Computed values

We ran HSE with exact exchange tuned to Koopmans' condition for each design on a hole polaron in rutile-type SnO2 and found that its self-trapping energy is 0.280 eV, its migration energy Em is 0.337 eV, its optical trap energy is 1.69 eV and its energy retained after loss of the hole is 0.000 eV.